Compound; Space group; Functional; Result
IrCo2; C2/m, #12; r2SCAN; formation energy 0.02 eV/atom
C18H34MgN4O14; P-1, #2; r2SCAN+rVV10; mean electron effective mass 8.00 m_e
In5Ni4La2; Fmmm, #69; r2SCAN; "interband ε2 (3 eV) 14; interband ε2 (5 eV) 7.8"
Rh4La3SrO12; Pm, #6; r2SCAN; states at the Fermi level 0.35 per eV per atom
CrTl2F5; P4/mmm, #123; r2SCAN+U; sizes of spin moments (with spin-orbit coupling, Cr) 2.39 μB
Y12Co6Si; Im-3; r2SCAN; net magnetic moment 0.03 μB/atom
Ru3NiY4; I4/mmm, #139; r2SCAN; "magnetisation 0.025 T; spin polarisation at Fermi level 3 %"
FeCa2H6; Fm-3m, #225; r2SCAN + spin-orbit coupling; r2SCAN gap with the coupling 2.03 eV
WRb2Br2F4; I4/mmm, #139; r2SCAN+U+rVV10; formation energy -2.41 eV/atom
CaSb2F12; P-1; r2SCAN+rVV10; "electron mass within layers 0.89 m_e; electron density of states mass 0.86 m_e; effective density of conduction states at 300 K 2e+19 per cm³; distance to the next conduction band 0.88 eV; hole mass 41 m_e; hole mass within layers 43 m_e"
Ca2VP3O11; P21/c, #14; r2SCAN+U; "mean Bader basin volume (Ca) 12.3 Å³; mean Bader basin volume (V) 8.1 Å³; mean Bader basin volume (P) 2.8 Å³; mean Bader basin volume (O) 14.5 Å³"
OsAlCa2O6; P21/c, #14; r2SCAN; cohesive energy with spin-orbit coupling 5.89 eV/atom